First-principles data

With r²SCAN, we obtain for a Nb substitutional on Hf in m-HfO₂ (in its lowest form at each charge) (remark: not checked against measurements) a trace of the relaxation volume tensor for q = +1, E_F at the VBM of -4.0 Å³, a relaxation volume for q = +1, E_F at the CBM of -3.1 Å³, a formation energy shift per percent of tensile biaxial (001) strain, q = +1, at E_F = E_V of 88 meV/% and a dE^f/dε under [100] uniaxial tension, charge state +1, E_F = E_V of 60 meV/%.

Calculations on a defect pair of a vacancy on the O sublattice and a Mg substitutional on Al in rhombohedral LaAlO₃ (R3̄c, No. 167) (in its lowest form at each charge) with r²SCAN (remark: rough, as the host's stress is far from linear; not checked against measurements) yield a trace of the relaxation volume tensor for q = -1, E_F at the VBM of 4.8 Å³, a relaxation volume for q = -1, E_F at the CBM of 5.7 Å³, a formation energy shift per percent of tensile biaxial (001) strain, q = -1, at E_F = E_V of -89 meV/%, a dE_f/dε for uniaxial stress ∥ [100] (ε > 0 in tension, q = -1, E_F = E_VBM, min. over orientations) of -77 meV/% and a maximum strain derivative of the defect formation energy over orientations, uniaxial tension along [100], charge state -1, Fermi level at the VBM of 8 meV/%.

Calculations on Al on Si's site next to interstitial F in 4H-SiC (P63mc) (in its lowest form at each charge) with DD-r2SCAN (remark: the pair may not be bound; not checked against measurements) yield a trace of the relaxation volume tensor for q = -2, E_F at the VBM of 12.6 Å³, a relaxation volume for q = -2, E_F at the CBM of 11.7 Å³, a formation energy shift per percent of tensile biaxial (001) strain, q = -2, at E_F = E_V of -258 meV/%, a dE_f/dε for uniaxial stress ∥ [100] (ε > 0 in tension, q = -2, E_F = E_VBM, min. over orientations) of -108 meV/% and a maximum strain derivative of the defect formation energy over orientations, uniaxial tension along [100], charge state -2, Fermi level at the VBM of -100 meV/%.

With GGA-PBEsol, we obtain for a Zr interstitial in A-type La₂O₃ (in the lowest form on its migration path) (remark: a rival form or path lies close; not checked against measurements) a trace of the relaxation volume tensor for q = +2, E_F at the VBM of 12.8 Å³ and a relaxation volume for q = +2, E_F at the CBM of 13.4 Å³.

Calculations on Iᵢ migration in TiSi₂ (Cmcm, No. 63) (at rest I takes a site of Si and pushes that atom out, at the highest saddle for diffusion within the (010) plane, I next to 2 Ti and 8 Si, host Si displaced off the lattice sites) with r²SCAN (remark: rough, from a coarse k-mesh) yield an Ω_rel of 41.2 Å³.

With HSE, we obtain for a defect pair of a N substitutional on O and a Ca substitutional on Ga in β-Ga₂O₃ (C2/m, No. 12) (in its lowest form at each charge) (remark: not checked against measurements) a trace of the relaxation volume tensor for q = +3, E_F at the VBM of 20.4 Å³ and a relaxation volume for q = +3, E_F at the CBM of 42.6 Å³.

Calculations on a defect pair of a Na interstitial and a Sn substitutional on Si in low quartz (SiO₂) (in its lowest form at each charge) with DD-r2SCAN (remark: not checked against measurements) yield a trace of the relaxation volume tensor for q = +1, E_F at the VBM of 25.9 Å³, a relaxation volume for q = +1, E_F at the CBM of 46.5 Å³, a formation energy shift per percent of tensile biaxial (001) strain, q = +1, at E_F = E_V of -110 meV/%, a dE_f/dε for uniaxial stress ∥ [100] (ε > 0 in tension, q = +1, E_F = E_VBM, min. over orientations) of -81 meV/% and a maximum strain derivative of the defect formation energy over orientations, uniaxial tension along [100], charge state +1, Fermi level at the VBM of 21 meV/%.

With HSE, we obtain for the Bi–vacancy pair in Ge (in its lowest form at each charge) a relaxation volume in charge state 0 of -3.7 Å³, a (dE_f/dε_∥)_min over orientations, (001) biaxial strain, tension positive, q = 0 of -13 meV/%, a biaxial strain coefficient of the defect formation energy ((001) plane, tensile positive), highest value over all orientations, charge state 0 of 39 meV/%, a rate of change of the formation energy with uniaxial-stress tensile strain along [110], q = 0, lowest value over orientations of -10 meV/% and a strain sensitivity of the defect formation energy under [110] uniaxial tensile stress, signed maximum over orientations (q = 0) of 39 meV/%.